Calculated properties

We ran DFT-r2SCAN on PtPd3Ge2 in P-6m2 and found that its E_form is -0.38 eV/atom.

We ran DFT-r2SCAN on K2TeO4 in I4/mmm and found that its elastic Debye temperature θ_D is 428.5 K.

When Mn3Ru4Zn in R-3m is calculated with DFT-PBEsol, the theoretical density is 10.30 g/cc, the average nearest-neighbor distance is 2.518 Å, the lattice parameter a is 4.161 Å, the length of lattice vector c is 20.45 Å and the mean distance between the Mn site and its first-shell neighbors is 2.677 Å.

When C23H6F10O2S2 in P-1 (2 GPa) is calculated with DFT (LDA) (remark: doubtful), the directionally averaged hole effective mass (harmonic mean) is 2.243 m0.

We ran DFT-PBEsol on Sr2Cu2GaGe3 in Amm2 (remark: without LO-TO splitting) and found that its highest Γ-point phonon frequency is 228 cm^-1.

We ran DFT-PBEsol on Au2Se in Cmcm and found that its bulk elastic modulus is 47 GPa.

We ran BLYP on Sr2SnBi2 in Immm (remark: doubtful: it includes the strain energy of another functional's geometry) and found that its E_form is -0.68 eV/atom.

When IrNi3Ag6Al2 in P3m1 is calculated with DFT-r2SCAN (remark: doubtful: it includes the strain energy of another functional's geometry), the E_form is 0.15 eV/atom.

When KMnCl3 in Pm-3m (-2% biaxial strain in the (111) plane) is calculated with DFT-r2SCAN, the average volume per atom is 24.4 Å³/atom.

When SnSTe in P3m1 is calculated with rev-vdW-DF2, the density of electronic states g(E) within roughly 0.2 eV on either side of the Fermi level is 0.462 states/eV per atom.

We ran PET-MAD-S 1.6+D3(BJ) (machine-learned potential) on Ca2AuO2I in R-3m ((10-10) biaxial strain, ε = -0.75%) and found that its strain-induced change in total energy is 0.835 meV/atom and its average in-plane normal stress (+ tensile, − compressive) is -0.839 GPa.

When Sc2S2Te in Immm is calculated with DFT-HSE06, the E_form is -1.92 eV/atom.

When Sc4AuAg2Al in R-3m (on the lattice of Sc4AuAg2In) is calculated with DFT-HSE06, the calculated band gap is 0.00 eV.

We ran DFT-HSE06 on SiSn in P63mc and found that its average volume per atom is 27.0 Å³/atom.

When Ga4PAsSb2 in Cm ([001]–[010] shear strain: +2.25%) is calculated with PET-OMat-S (machine-learned potential), the strain-induced change in total energy is 1.343 meV/atom and the shearing stress (τ) is 0.750 GPa.

We ran rVV10 on C24H16S2 in P21/c (2 GPa) and found that its conduction-band effective mass is 2.40 m0.